Simulation summary

Q: What does ωB97M-V/SMD//B3LYP-D4 give for the aqueous oxidation of the SiHF-Si back bond at an edge site of an H-capped Si10 cluster modelling silicon (100), by H₂O₂ with F⁻ (stepwise oxidation by 1 molar preassociated etchant with 3 added explicit waters) (remark: this method missed its lab check)?
A: The electronic energy of the reactant complex relative to the separated reactants is -40.3 kJ/mol, the electronic energy of the first intermediate relative to the separated reactants (adduct) is -42.3 kJ/mol, the electronic energy of the second transition state relative to the separated reactants (2 H transfers) is -17.3 kJ/mol, the electronic energy of the second intermediate relative to the separated reactants (adduct) is -34.7 kJ/mol, the electronic energy of the third transition state relative to the separated reactants (2 Si-O bonds form, Si-Si breaks and O-O breaks) is 17.1 kJ/mol and the electronic energy of the product complex relative to the separated reactants is -568.7 kJ/mol.

Task: estimate the ωB97M-V/SMD//B3LYP-D4 result for Si–Ge scission in SiGe by F⁻(aq) with NH₄⁺(aq) (cluster model: Si(OH)₃-GeH₃) (3 extra explicit H2O, [preassociated etchant] = 1 M, associative mechanism) (remark: this method missed its lab check).
Answer: electronic energy of the reactant complex relative to the separated reactants -57.8 kJ/mol, electronic energy of the first transition state relative to the separated reactants (Si-F forms) -32.7 kJ/mol, electronic energy of the first intermediate relative to the separated reactants (adduct) -51.9 kJ/mol, electronic energy of the second transition state relative to the separated reactants (Si-Ge breaks) -36.0 kJ/mol, electronic energy of the second intermediate relative to the separated reactants (with the bond broken and a new group on the center) -58.3 kJ/mol and electronic energy of the third transition state relative to the separated reactants (H transfer) -36.6 kJ/mol

Q: What does ωB97M-V/SMD//B3LYP-D4 give for the O–O-preserving pathway for Hf–N cleavage by H₂O₂(aq) in a HfF₃-NH₂ cluster representing the oxidized surface of hafnium nitride (3 additional explicit waters, etchant concentration 1 mol/L, via initial coordination of the entering group to the metal) (remark: this method missed its lab check; includes the metal's uptake of water; the metal may hold too few waters)?
A: The electronic energy of the reactant complex relative to the separated reactants is -218.5 kJ/mol, the electronic energy of the first transition state relative to the separated reactants (Hf-O forms) is -197.1 kJ/mol, the electronic energy of the first intermediate relative to the separated reactants (with the bond whole and a new group other than water on the metal) is -199.8 kJ/mol, the electronic energy of the second transition state relative to the separated reactants (3 H transfers) is -177.5 kJ/mol, the electronic energy of the second intermediate relative to the separated reactants (with the bond whole and a new group other than water on the metal) is -233.6 kJ/mol and the electronic energy of the third transition state relative to the separated reactants (Hf-N breaks and H transfer) is -196.6 kJ/mol.

Task: estimate the ωB97M-V/SMD//B3LYP-D4 result for bond-breaking attack by aqueous H₂O₂, whose O–O bond stays intact, on the Ti–O bond of the Ti-silicate model cluster TiF₃–OSi(OH)₃ (3 additional explicit waters, etchant concentration 1 mol/L, via initial coordination of the entering group to the metal) (remark: this method missed its lab check; includes the metal's uptake of water; the metal may hold too few waters; forms with a further bridge, which can be much lower, were left out).
Answer: electronic energy of the reactant complex relative to the separated reactants -108.8 kJ/mol, electronic energy of the first transition state relative to the separated reactants (Ti-O forms) -77.6 kJ/mol, electronic energy of the first intermediate relative to the separated reactants (with the bond whole and a new group other than water on the metal) -105.6 kJ/mol, electronic energy of the second transition state relative to the separated reactants (H transfer) -69.5 kJ/mol, electronic energy of the second intermediate relative to the separated reactants (with the bond whole and a new group other than water on the metal) -73.1 kJ/mol and electronic energy of the third transition state relative to the separated reactants (H transfer) -72.9 kJ/mol

Task: estimate the ωB97M-V/SMD//B3LYP-D4 result for aqueous HF/H₃O⁺ cleavage of the Si-H bond in SiH₃-H (direct mechanism with no adduct intermediate, 3 additional explicit waters, preformed etchant complex at 1 mol/L) (remark: this method missed its lab check).
Answer: electronic energy of the reactant complex relative to the separated reactants -11.9 kJ/mol, electronic energy of the transition state relative to the separated reactants (Si-F forms, Si-H breaks and 3 H transfers) 47.8 kJ/mol and electronic energy of the product complex relative to the separated reactants -79.8 kJ/mol

Q: What does ωB97M-V/SMD//B3LYP-D4 give for Ge–Ge oxidation in GeH₂(GeH₃)–GeH₃ (Ge cluster model) by HO₂⁻(aq) (no further explicit waters, etchant at 1 mol/L, one-step oxidation) (remark: this method missed its lab check; with so few waters the separated reactants lie too high, so the etchant seems too reactive)?
A: The electronic energy of the reactant complex relative to the separated reactants is -13.7 kJ/mol, the electronic energy of the transition state relative to the separated reactants (2 Ge-O bonds form, Ge-Ge breaks and O-O breaks) is 54.6 kJ/mol and the electronic energy of the product complex relative to the separated reactants is -367.2 kJ/mol.

Q: What does ωB97M-V/SMD//B3LYP-D4 give for the aqueous cleavage of the Si-O bond of Si(OSiH3)(OH)2-OH (a cluster model of SiO2) by HF with HCl (3 further explicit waters, etchant at 1 mol/L, its parts already together, associative path) (remark: this method missed its lab check)?
A: The electronic energy of the reactant complex relative to the separated reactants is -49.2 kJ/mol, the electronic energy of the first transition state relative to the separated reactants (Si-F forms and 3 H transfers) is -11.7 kJ/mol, the electronic energy of the first intermediate relative to the separated reactants (adduct) is -64.4 kJ/mol, the electronic energy of the second intermediate relative to the separated reactants (adduct) is -64.1 kJ/mol, the electronic energy of the second transition state relative to the separated reactants (Si-O breaks) is -60.7 kJ/mol and the electronic energy of the product complex relative to the separated reactants is -84.1 kJ/mol.

Task: estimate the ωB97M-V/SMD//B3LYP-D4 result for the wet-etch step in which aqueous OH⁻ with N(CH₃)₄⁺ cleaves the Ge-Ge bond of GeH₂(OH)-GeH₃ (cluster model of Ge) (3 extra explicit H2O, [preassociated etchant] = 1 M, associative mechanism) (remark: this method missed its lab check).
Answer: electronic energy of the reactant complex relative to the separated reactants -52.6 kJ/mol, electronic energy of the first transition state relative to the separated reactants (Ge-O forms and H transfer) -16.2 kJ/mol, electronic energy of the first intermediate relative to the separated reactants (adduct) -39.8 kJ/mol, electronic energy of the second transition state relative to the separated reactants (Ge-Ge breaks) 0.4 kJ/mol, electronic energy of the second intermediate relative to the separated reactants (with the bond broken and a new group on the center) -15.0 kJ/mol and electronic energy of the third transition state relative to the separated reactants (H transfer) 26.2 kJ/mol

Task: estimate the ωB97M-V/SMD//B3LYP-D4 result for the aqueous-phase oxidation of SiF₃-SiH₂OH (a model cluster for silicon) by HO₂⁻ at the Si-Si bond (3 additional explicit water molecules, 1 M etchant, stepwise oxidation) (remark: this method missed its lab check).
Answer: electronic energy of the reactant complex relative to the separated reactants -83.0 kJ/mol, electronic energy of the first transition state relative to the separated reactants (Si-O forms and 3 H transfers) -64.1 kJ/mol, electronic energy of the intermediate relative to the separated reactants (adduct) -129.4 kJ/mol, electronic energy of the second transition state relative to the separated reactants (Si-O forms, Si-Si breaks, O-O breaks and 3 H transfers) -92.8 kJ/mol and electronic energy of the product complex relative to the separated reactants -727.9 kJ/mol

Task: estimate the ωB97M-V/SMD//B3LYP-D4 result for H₃O⁺-assisted hydrolysis of Hf(OH)₃–OHf(OH)₃ (a cluster mimicking HfO₂) at the Hf–O bond in water (extra explicit H2O: 2, etchant: 1 mol/L, reaction type: hydrolysis) (remark: this method missed its lab check; includes the metal's uptake of water; the metal may hold too few waters; forms with a further bridge, which can be much lower, were left out).
Answer: electronic energy of the reactant complex relative to the separated reactants -179.4 kJ/mol, electronic energy of the transition state relative to the separated reactants (Hf-O breaks) -121.4 kJ/mol and electronic energy of the product complex relative to the separated reactants -129.8 kJ/mol

Task: estimate the ωB97M-V/SMD//B3LYP-D4 result for the silicon nitride wet-etch step in which aqueous H₃O⁺ breaks the Si-N bond of the model cluster SiF₃-NHSiH₃ by acid hydrolysis (etchant 1 mol dm⁻³, 1 additional explicit solvent water, associative mechanism) (remark: this method missed its lab check; with so few waters the separated reactants lie too high, so the etchant seems too reactive).
Answer: electronic energy of the reactant complex relative to the separated reactants -11.4 kJ/mol, electronic energy of the first transition state relative to the separated reactants (Si-O forms) 8.3 kJ/mol, electronic energy of the first intermediate relative to the separated reactants (adduct) -53.9 kJ/mol, electronic energy of the second transition state relative to the separated reactants (H transfer) -29.1 kJ/mol, electronic energy of the second intermediate relative to the separated reactants (adduct) -55.7 kJ/mol and electronic energy of the third transition state relative to the separated reactants (Si-N breaks and 2 H transfers) -15.9 kJ/mol

Task: estimate the ωB97M-V/SMD//B3LYP-D4 result for the aqueous cleavage of the Si-Cl bond of Si(SiH3)3-Cl (a cluster model of silicon after a halogen's etch) by HF2⁻ (6 further explicit waters, etchant at 1 mol/L, associative path) (remark: this method missed its lab check).
Answer: electronic energy of the reactant complex relative to the separated reactants -39.0 kJ/mol, electronic energy of the intermediate relative to the separated reactants (adduct) -62.5 kJ/mol and electronic energy of the product complex relative to the separated reactants -79.8 kJ/mol

Q: What does ωB97M-V/SMD//B3LYP-D4 give for the Al-O cleavage reaction in the wet etch of Al silicate by aqueous OH⁻ (model cluster Al(OH)₂(H₂O)-OSi(OH)₃) (extra explicit H2O: 3, etchant: 1 mol/L, reaction type: hydrolysis) (remark: this method missed its lab check; includes the metal's uptake of water; the metal may hold too few waters; forms with a further bridge, which can be much lower, were left out)?
A: The electronic energy of the reactant complex relative to the separated reactants is -165.4 kJ/mol, the electronic energy of the transition state relative to the separated reactants (Al-O breaks) is -109.2 kJ/mol and the electronic energy of the product complex relative to the separated reactants is -140.6 kJ/mol.

Q: What does ωB97M-V/SMD//B3LYP-D4 give for aqueous W-O scission with F⁻ as the etching species (WO₂(OH)-OWO₂OH cluster for WO₃) (no explicit water beyond the model, etchant concentration 1 mol·L⁻¹, initial binding of the new group at the metal) (remark: this method missed its lab check; includes the metal's uptake of water; the metal may hold too few waters; with so few waters the separated reactants lie too high, so the etchant seems too reactive; forms with a further bridge, which can be much lower, were left out)?
A: The electronic energy of the reactant complex relative to the separated reactants is -116.2 kJ/mol, the electronic energy of the first transition state relative to the separated reactants (W-F forms and H transfer) is -105.9 kJ/mol, the electronic energy of the intermediate relative to the separated reactants (with the bond whole and a new group other than water on the metal) is -152.8 kJ/mol, the electronic energy of the second transition state relative to the separated reactants (W-O breaks and H transfer) is -105.5 kJ/mol and the electronic energy of the product complex relative to the separated reactants is -122.8 kJ/mol.

Q: What does ωB97M-V/SMD//B3LYP-D4 give for W-O bond breaking by H2O in the water-solvated WO₂(OH)-OWO₂OH cluster model of WO₃ (microsolvated by 6 additional waters, hydrolysis in pure water) (remark: this method missed its lab check; includes the metal's uptake of water; the metal may hold too few waters; forms with a further bridge, which can be much lower, were left out)?
A: The electronic energy of the reactant complex relative to the separated reactants is -155.3 kJ/mol, the electronic energy of the transition state relative to the separated reactants (W-O breaks) is -101.5 kJ/mol and the electronic energy of the product complex relative to the separated reactants is -108.3 kJ/mol.